formula & symmetry & case & functional & remark & result \\
\hline
As4S3Te3 & - & sheet & HSE06@PBE & - & calculated min. direct gap 1.428 eV \\
Al₃Ga₃InAs₇ & #160 & -2.25% biaxial strain in the (0001) plane, other dimensions held & HSE & - & mean distance to the closest neighbouring atom 2.439 Å; shortest In–X distance (X in the first shell) 2.533 Å; d_max from In to its first coordination shell 2.606 Å \\
BiZrSrSbO₈ & #8 & - & HSE & - & electron band mass 0.35 mₑ \\
C₅H₄F₂OS₂ & #15 & - & HSE06+D3 & - & shortest H–X distance (X in the first shell) 1.086 Å; d_max from H to its first coordination shell 1.090 Å \\
KNbSe3 & Pm-3m & - & r²SCAN & - & density 4.627 g/cm3; mean distance to the closest neighbouring atom 2.759 Å; cell length a 5.097 Å; average Se-site bond length (2 nearest neighbors) 2.548 Å \\
Ga₃InPNSb₂ & #25 & - & r²SCAN & - & calculated energy band gap 0.0 eV \\
Sn2Ge3SSe4 & R3m & - & MACE-MPA-0 (machine-learned potential) & - & compression modulus 27 GPa \\
CaSiSe3 & Pm-3m & - & HISS & - & volume 23 Å³ per atom \\
CuW₄Nb₂Ta & #166 & - & r²SCAN & - & single-crystal elastic constant C33 398.8 GPa; single-crystal elastic constant C44 72.86 GPa; Hill-averaged Poisson ratio 0.339; longitudinal acoustic velocity (polycrystalline average) 4.887 km/s; speed of sound (shear waves, polycrystal) 2.413 km/s; Debye temperature derived from elastic moduli 318.9 K \\
TiSnS₃Te & #156 & - & r2SCAN-L & - & electronic DOS in a window of about ±0.2 eV centered on the Fermi energy 0.561 states/eV per atom \\
NiCo₂Ti & #119 & - & SevenNet-l3i5 (machine-learned potential) & - & softest optical mode frequency at q = 0 (negative if unstable) 167.4 cm^-1 \\
SnCoTa & #189 & - & PET-OMat-S (machine-learned potential) & - & compression modulus 170 GPa \\
BaSrTi2O6 & R3m & - & HISS & - & electron band mass 0.78 mₑ \\
Li₂Rb₂SeTe & #99 & - & HSE & - & formation energy -1.2 eV per atom \\
NaHg2GaS4 & I-42m & - & r²SCAN & - & directional harmonic mean hole mass ⟨1/m_h*⟩⁻¹ 0.409 mₑ \\
AlCdCuTe₃ & #8 & - & GGA-PBEsol & - & speed of sound (shear waves, polycrystal) 1.913 km/s; Debye temperature derived from elastic moduli 207.3 K \\
Zn₄S₂SeTe & #156 & - & GGA-PBEsol & doubtful: the gap is so narrow that the bands may be inverted & electron band mass 0.12 mₑ \\
AuCdF₅ & #2 & -0.75% biaxial strain in the (001) plane & HSE & doubtful & directional harmonic mean hole mass ⟨1/m_h*⟩⁻¹ 2.020 mₑ \\
FeC₄N₆ & #136 & - & GGA-PBEsol & - & softest optical mode frequency at q = 0 (negative if unstable) 36.19 cm^-1 \\
Au₃Co & #221 & - & DFT-LDA & not the ground state; doubtful & spin polarization near the Fermi level -81.90 % \\
Al₅InP₃Sb₃ & #156 & +1.6% biaxial strain in the (0001) plane & r²SCAN & - & ε_zz (z normal to the (0001) plane) -0.776 % \\
Zr₂As₂Te & #71 & - & PET-OMat-S (machine-learned potential) & without LO-TO splitting & highest phonon wavenumber at q = 0 (without LO–TO splitting) 227 cm^-1 \\
ZrTi2Pt3Si3 & P3m1 & -1% biaxial strain in the (0001) plane & HSE & - & ε_zz (z normal to the (0001) plane) 0.782 % \\
Hg₂Mg₄STe₅ & #156 & at 3 GPa & PET-MAD-S 1.6 (machine-learned potential) & - & volume 25 Å³ per atom \\